DFT results

compound & system & method & remark & result \\
\hline
W(CO)$_6$ adsorbate on clean α-quartz SiO$_2$(0001), siloxane-terminated & coverage 0.70 × 10¹⁴ cm⁻², molecular state & r²SCAN+rVV10 & - & sum of the net atomic Bader charges over the adsorbate 0.00 e; vacuum level shift ΔE$_{vac}$ due to adsorption -0.06 eV \\
CH$_3$CH adsorbed on the Ru(0001) surface & - & rev-vdW-DF2 & - & Bader net charge Q$_{ads}$ -0.37 e; Δφ on adsorption at 1.02 nm² per adsorbate -0.43 eV; highest harmonic vibrational frequency of the adsorbate 3008 1/cm \\
NCCN adsorbed on the Mo(321) surface & - & rev-vdW-DF2 & - & Bader net charge Q$_{ads}$ -2.50 e; Δφ on adsorption at 1.11 nm² per adsorbate 0.13 eV; highest harmonic vibrational frequency of the adsorbate 1106 1/cm \\
H$_2$O adsorption on Ge(100)-2×1 with a single H on each atom of every dimer & coverage 0.78 × 10¹⁴ cm⁻², molecular state & r²SCAN+rVV10 & - & sum of the net atomic Bader charges over the adsorbate -0.03 e; vacuum level shift ΔE$_{vac}$ due to adsorption -0.08 eV \\
SiHOC(CF$_3$)(CHC(CF$_3$)(O)) adsorbate on Rh(111) & - & rev-vdW-DF2 & - & Bader net charge Q$_{ads}$ -0.09 e; Δφ on adsorption at 1.57 nm² per adsorbate 0.21 eV; highest harmonic vibrational frequency of the adsorbate 3044 1/cm \\
H$_2$O(ads) on clean Pd(111) & coverage 0.95 × 10¹⁴ cm⁻², molecular state & r²SCAN+rVV10 & - & sum of the net atomic Bader charges over the adsorbate 0.06 e; ΔΦ -0.42 eV \\
atomic Al adsorbed on W(110) & - & rev-vdW-DF2 & - & Bader net charge Q$_{ads}$ 0.66 e; Δφ on adsorption at 1.14 nm² per adsorbate -0.23 eV; highest harmonic vibrational frequency of the adsorbate 287 1/cm \\
acetic acid adsorbed on bare hexagonal La2O3(0001) & coverage 0.83 × 10¹⁴ cm⁻², molecular state & r²SCAN+rVV10 & at best metastable, as a reacted form is lower in r2SCAN+rVV10 & sum of the net atomic Bader charges over the adsorbate -0.25 e; vacuum level shift ΔE$_{vac}$ due to adsorption 0.08 eV \\